Simulation summary

We ran r2SCAN molecular dynamics on the recoil ejection of F from the surface of initially bare diamond(100), with symmetric dimers (2×1), then modified (added F: 2.0 per nm²) (T = 0 K, cell area A = 1.01 nm², outward recoil ⊥ surface, outermost F bound to 1 surface C) (remark: this method missed its lab check on differences between elements' cohesive energies) and found that its threshold recoil energy is 5.54 eV and its ratio of threshold recoil energy to frozen-atom removal energy is 1.10.
When a Rh atom occupying a C lattice site in orthorhombic Mo2C (Pbcn) is calculated with optB86b-vdW on r2SCAN geometries (remark: not checked against measurements), the solution energy of Rh relative to bulk Rh and diamond is 4.84 eV.
When an ordered monolayer of the alcohol C8H18O (R-OH → RO* + H*, R = octyl, H* on a surface anion) on clean (10-10) facet of AlN (3.24 × 10¹⁴ molecules/cm², 1 per cell) is calculated with rev-vdW-DF2 (remark: not checked against measurements), the SAM formation energy per molecule vs the unfunctionalized surface and gas-phase precursor (negative if exothermic) is -3.73 eV and the monolayer formation energy per unit area from the uncoated surface and the gas (negative if favourable) is -12.1 eV/nm².
We ran HSE06 on r2SCAN geometries on an In atom (bonded to 6 O; 3.65 Å from the defect) at an O vacancy (charge 0; the missing O was bonded to 3 Ga; nearest metals Ga at 1.5 Å, Ga at 1.8 Å, Ga at 2.4 Å, Ga at 2.9 Å and In at 3.6 Å) in In-Ga-O in the amorphous phase (In:Ga at. ratio 1:5) (remark: such values missed their lab check, which had only other elements; a learned potential made the glass) and found that its ¹¹⁵In NMR quadrupolar coupling parameter C_Q is -129 MHz.
We ran DFT-HSE06 on a Ga atom occupying a Zr lattice site paired with a Hf atom occupying a Zr lattice site in monoclinic ZrO2 (P21/c) (charge 0, spin 1/2, about C1 symmetry, nucleus: O with 1 Ga at 1.91 Å and 2 Zr at 2.03 to 2.15 Å, 2.74 Å from the atom with the most spin) (remark: a lower, rearranged state exists) and found that its ¹⁷O A_iso is -3.39 MHz, its A_dip(¹⁷O) (A∥ = A_iso + 2A_dip) is -3.47 MHz, its e²qQ/h for ¹⁷O is -2.35 MHz, its asymmetry parameter of the electric-field-gradient (EFG) tensor is 0.22, its spin density integrated over the atom's Voronoi cell is 0.017 electrons and its s contribution to the site's PAW-sphere spin magnetisation is 0.001 electrons.
We ran r2SCAN molecular dynamics on the O PKA in HfO2 (baddeleyite, monoclinic angle β = 99°, a < b < c, 3 Hf nearest neighbours, 192-atom box at 0 K, PKA kicked along [0.56 1 0.7], 55° off the direction to a bonded neighbour, path passing 0.8 Å from the O atom 2.7 Å in front) (remark: not checked against measurements) and found that its stored energy of the relaxed damage for a recoil energy of 35.7 eV is 4.93 eV.
We ran HISS on Ge on Si's site next to interstitial N in diamond cubic Si (Fd-3m) (net spin 1 μB at charge 0 and 0 μB at charge -1, in a metastable form at charge -1) (remark: such values missed their lab check) and found that its vertical optical transition energy for electron ionization at q = -1 is 0.36 eV and its vertical optical emission energy, defect to valence band, charge -1 before capture is 1.06 eV.
When an N atom (in C8H21N3Ta; bonded to 2 C and Ta) of the adsorbed product of the step N-Ta(NtBu)(NEt2)2* + NH3 → N-Ta(NtBu)(NH2)(NEt2)* + HNEt2 (earlier: Ta(NtBu)(NEt2)3 binds at N-H and loses NEt2 as HNEt2) on NH2/NH-terminated β-Si3N4(0001) with 6.0 NH2 nm⁻² and 6.0 NH nm⁻² (0.67 nm⁻² coverage) is calculated with r2SCAN ΔSCF on r2SCAN+rVV10 geometries (remark: not checked against measurements; the product may have lower forms), the core-level N 1s binding-energy shift relative to N bonded to 2 C and Ta in gaseous Ta(NtBu)(NEt2)3 is -0.65 eV, the initial-state part of the N 1s shift (relative to N bonded to 2 C and Ta in gaseous Ta(NtBu)(NEt2)3) is 0.04 eV and the final-state (screening) part of the N 1s shift (relative to N bonded to 2 C and Ta in gaseous Ta(NtBu)(NEt2)3) is -0.69 eV.
When a substitutional Cr atom in Ge (at the measured lattice, charge 0, spin 1, about Td symmetry, nucleus: Ge with 3 Ge at 2.45 Å and 1 Cr at 2.48 Å, 2.48 Å from the atom with the most spin, mean of 4 alike) is calculated with DFT-HSE06 (remark: may be spin-contaminated; the isotropic part lacks core polarization), the ⁷³Ge isotropic HF parameter a is 40.6 MHz and the b(⁷³Ge) (hyperfine tensor with A∥ = a + 2b) is 5.15 MHz.
When Zn at the Σ13 (431)[-111] symmetric tilt grain boundary in fcc Cu (one solute atom per 0.98 nm²) is calculated with RPBE (remark: only its sign in r2SCAN was checked against measurements), the change in ideal work of separation per segregant atom, Rice-Wang thermodynamic model, segregant remaining at its as-fractured site (negative if embrittling) is -0.03 eV.
We ran HSE06-D3(BJ) on r2SCAN+rVV10 geometries on one Si atom on free-standing graphene with a single C vacancy whose 3 rim atoms are replaced by N (remark: r2SCAN+rVV10 missed the one such barrier measured; partly strain, at r2SCAN+rVV10's lattice constant) and found that its energy of the membrane-crossing transition state relative to the separated atom and sheet is -3.60 eV and its energy relative to an adatom on the pristine sheet, at the transition state for passing through is -3.06 eV.
When Al on Zn's site in zinc-blende ZnS (F-43m) (with the pure elements as reservoirs) is calculated with r2SCAN with HSE06 band edges (remark: not checked against measurements), the defect formation energy E^f for a mid-gap Fermi level is -0.58 eV and the defect charge state q (EF at midgap) is 1 e.
When 5L WSe2 (AbA/BcB/CaC/AcA/BaB) (anion positions in capital letters, lowest atomic plane first) is calculated with optB86b-vdW (remark: not checked against measurements; sensitive to the choice of valence shells), the interlayer binding energy per unit area per interface is 24.99 meV/Å².
We ran DFT-r2SCAN on a Ga atom (bonded to 4 O at 1.80 to 1.98 Å) in a-In–Ga–Zn–O with cation ratio In:Ga:Zn = 2:3:1 (defect-free quenched configuration #6) (remark: such values missed their lab check; a learned potential made the glass) and found that its ⁷¹Ga NMR quadrupolar coupling parameter C_Q is 24.8 MHz and its EFG tensor asymmetry is 0.68.
When a near-interface V_Si at the polar faces of 4H-SiC under nitrided SiO2 (1.3 Å into the 4H-SiC from interface 2, the C face, (000-1), of 4H-SiC against nitrided SiO2, at a site bonded to 2 C + 2 N) is calculated with TASK (remark: one site in one model; includes a wider rearrangement of the stack; the same calculation in HSE06 missed its lab check), the defect level (0/-1) above EV of 4H-SiC is 1.89 eV, the defect level (-1/-2) above EV of 4H-SiC is 2.74 eV and the defect level (-2/-3) above EV of 4H-SiC is 2.84 eV.
When the SiGe model cluster SiF3-Ge(GeH3)3 at the second intermediate of its silicon–germanium bond cleavage by HF in aqueous medium (3 further explicit waters, etchant at 1 mol/L, associative path; at this point: with the bond broken and a new group on the center) is calculated with ωB97M-V/SMD//B3LYP-D4, the intrinsic atomic orbital partial charge on the central silicon atom is 2.17 e and the intrinsic atomic orbital (IAO) charge of the departing germanium is -0.42 e.
When 1L Al2SeTe2 (α-In2Se3 prototype, bottom→top Te-Al-Se-Al-Te) (in a form with sixfold metals and the middle anion off-centre, on the polar form's lattice) is calculated with DFT (LDA) (remark: not checked against measurements; the gap closes away from the polar form, so it's sensitive to the k-mesh), the energy relative to the polar phase is 164.23 meV per 5-atom cell.
We ran harmonic transition-state theory on rev-vdW-DF2 on the reaction Zn(C2H5)2* → Zn(C2H5)* + C2H5* on Ru(0001) precovered with 4.9 C2H5 per nm² (1.02 nm² cell) (remark: this method missed its lab check on clean surfaces' barriers; the layer has a lower arrangement that the search missed; the search may have missed a lower arrangement of the layer; no saddle, as the path falls straight to the products; may be too fast, as any rise to the separated fragments isn't counted) and found that its log10(sr) at 300 °C, with sr the reactive sticking coefficient without blocking by the layer is 0.0.
We ran transition-state theory with Eckart tunneling on PW6B95-D3(BJ)//ωB97X-D3(BJ) on the gas-phase addition MoO2Br2 + SiCl(CH3)3 → MoO(Si(CH3)3(O))Br2Cl (remark: not checked against measurements; may be far slower at low pressure) and found that its log10(k∞/cm³ molecule⁻¹ s⁻¹) at 100 °C is -27.0, its log10(k∞/cm³ molecule⁻¹ s⁻¹) at 200 °C is -24.6, its log10(k∞/cm³ molecule⁻¹ s⁻¹) at 300 °C is -23.0 and its log10(k∞/cm³ molecule⁻¹ s⁻¹) at 400 °C is -21.9.
We ran LC-ωPBE-D3(BJ)/SMD//B3LYP-D4 on aqueous Ti-O scission with HF2⁻ as the etching species (Ti(OH)3-OTi(OH)3 cluster for TiO2) (1 supplementary explicit water, [etchant] 1 mol/L, the new group coordinating to the metal as the first step) (remark: this method missed its lab check; includes the metal's uptake of water; the metal may hold too few waters; with so few waters the separated reactants lie too high, so the etchant seems too reactive; forms with a further bridge, which can be much lower, were left out) and found that its Gibbs free energy of the reactant complex relative to the separated reactants at 25 °C is 5.1 kJ mol⁻¹, its G_rel of the 1st TS (forming Ti–F bond, 25 °C, zero at separated reactants) is 22.5 kJ mol⁻¹, its relative Gibbs energy of intermediate 1 (bond intact, new group other than H2O on the metal center, 25 °C, separated reactants = 0) is -17.7 kJ mol⁻¹, its G_rel(TS2) at 25 °C (Ti–F bond making, isolated reactants = 0) is -9.8 kJ mol⁻¹, its ΔG(IM2) relative to isolated reactants (bond unbroken, new metal-bound group other than H₂O, T = 25 °C) is -50.0 kJ mol⁻¹ and its relative Gibbs energy of TS3 (Ti-O scission, 25 °C, separated reactants = 0) is -6.6 kJ mol⁻¹.
When the reaction ZrCp2Cl2* + Al(C2H5)3* → Al(C2H5)3Cl* + ZrCp2Cl* on Al-terminated D023-ZrAl3(110) is calculated with r2SCAN+rVV10//rev-vdW-DF2 (remark: this method puts whole depositions too far uphill), the reaction energy E_rxn, non-interacting separate adsorbates is 0.10 eV.
When the gas-phase adduct of Al(C2H5)2F with HF preceding protonolysis to Al(C2H5)F2 and C2H6 (singlet state) is calculated with PBE0-D3(BJ)//ωB97X-D3(BJ) (remark: not checked against measurements), the ΔH(298 K) relative to separated reactants is -47.1 kJ mol⁻¹.
When aqueous Si-O scission with HF2⁻ as the etching species (Si(OSiH3)F2-OSiH3 cluster for SiO2) (no added explicit waters, c(etchant) = 1 mol dm⁻³, alternative associative mechanism, the lowest path found being another) is calculated with ωB97M-V/SMD//B3LYP-D4 (remark: this method missed its lab check; rough, as a constrained structure stands in for a saddle; with so few waters the barrier may be far off), the ΔG‡ at 25 °C (maximum rise in G from the reactants or any prior minimum) is 68.8 kJ mol⁻¹.
When gaseous HfCl3(NHtBu) (name: (tert-butylamido)trichlorohafnium) is calculated with G0W0@ωB97X-D3(BJ)//ωB97X-D3(BJ) (remark: not checked against measurements), the EB of occupied level 1 (numbered from the HOMO, degenerate levels grouped) is 9.6 eV, the EB of occupied level 2 (numbered from the HOMO, degenerate levels grouped) is 11.7 eV, the EB of occupied level 3 (numbered from the HOMO, degenerate levels grouped) is 11.9 eV, the EB of occupied level 4 (numbered from the HOMO, degenerate levels grouped) is 11.9 eV, the EB of occupied level 5 (numbered from the HOMO, degenerate levels grouped) is 12.4 eV and the EB of occupied level 6 (numbered from the HOMO, degenerate levels grouped) is 12.6 eV.
We ran DFT (LDA) on (Zn, Zr) co-doped layered hexagonal AlN with 8.33% Zn and 8.33% Zr on the cation sites, layers held flat (epitaxially strained to the (0001) plane of the wurtzite phase at +1% biaxial strain, single Al40Zn4Zr4N48 SQS) (remark: not checked against measurements) and found that its ΔE vs. wurtzite film is 261.0 meV per formula unit.
When a Mg atom occupying a Ga lattice site paired with F in an interstitial position in GaN (defect charge of 0) is calculated with DFT-r2SCAN (remark: such values missed their lab check, which had only other elements), the initial-state Ga 2p BE shift vs. pristine bulk (one atom, 3.0 Å from defect center) is -0.17 eV, the initial-state Ga 2p BE shift vs. pristine bulk (one atom, 3.2 Å from defect center) is 0.31 eV, the gallium 2p initial-state core-level shift (CLS) in binding energy with respect to the pristine crystal, for the one atom with the lower value among 2 inequivalent types 3.3 Å from the center of the defect is -0.13 eV, the mean Ga 2p BE shift vs. defect-free bulk in the initial-state approximation (2 atoms 3.3 Å from the defect centre, higher-valued of 2 groups at this distance) is 0.27 eV and the Ga 2p core-electron binding energy shift ΔCEBE referenced to defect-free bulk (initial-state model, mean of 2 atoms at a distance of 3.5 Å from the defect centre) is -0.05 eV.
We ran binary-encounter-Bethe (BEB) theory on G0W0 levels//ωB97X-D3(BJ) on gaseous Fe(dmbd)(CO)3 (name: tricarbonyl(2,3-dimethylbutadiene)iron) (remark: not checked against measurements) and found that its maximum total electron-impact ionization cross section is 28.8 Å² and its electron energy at which the ionization cross section peaks is 85 eV.
We ran HISS on W_Si near the Si4O5N2/Si(001) interface (1.4 Å from interface 2 in a-Si4O5N2, coordinated by 1 N and 3 O) (remark: one site in one model; includes a wider rearrangement of the stack; the same calculation in HSE06 missed its lab check) and found that its effective correlation energy U_eff at charge state +1 is 1.55 eV.
We ran PBEsol ΔSCF on r2SCAN+rVV10 geometries on a Si atom (in C4H12NSi; bonded to 2 H and N, and to O of the surface) of the adsorbed product of the step O-H* + SiH2(NEt2)2 → O-SiH2(NEt2)* + HNEt2 on hydroxylated anatase TiO2(001), with 4.7 terminal OH per nm² (coverage 0.78 per nm²) (remark: not checked against measurements; the real surface's full reconstruction is left out; the product may have lower forms) and found that its Si 2p3/2 core-level shift (CLS) vs. gas-phase BDEAS Si bonded to 2 H and 2 N is 0.14 eV.
We ran r2SCAN+rVV10 on a 5-atom Fe cluster on TiN(111), with a full layer of O in the places of the next N (lowest flat-lying form) (remark: an idealized termination) and found that its shortest Fe-Fe internuclear distance in the cluster is 2.32 angstrom, its d_min to surface O is 1.91 angstrom, its sum of the Bader charges of the cluster atoms is 2.18 e, its net Hirshfeld spin moment of the cluster is 16.6 μB and its cluster/support interaction energy with the isolated cluster kept at its adsorbed geometry (positive for attraction) is 6.57 eV.
We ran DD-r2SCAN on a Sc atom occupying a Hf lattice site paired with H in an interstitial position in ordered Hf0.5Zr0.5O2 (Pc) (net magnetization 0 μB (q = 0), 1 μB (q = -1)) (remark: one charge is never the lowest (negative U); from an extrapolated curve; such barriers missed their lab check, and real ones can be far lower) and found that its Eb,n (classical, CC diagram, q = 0 before capture) is 0.06 eV and its activation barrier for capture of an electron at charge 0, Marcus model is 0.08 eV.
We ran DFT-r2SCAN on decohesion between adjacent (111) planes in cubic AlSb (F-43m) (stepped cleavage, 8.73 × 8.73 Å surface cell, γ = 60°) (remark: not checked against measurements; the clean faces are a reconstruction, which may need heat to form; may depend on the slab's thickness) and found that its relaxed work of separation W_sep for the lowest-energy structure found with r2SCAN (both surfaces combined) is 1.555 J/m2.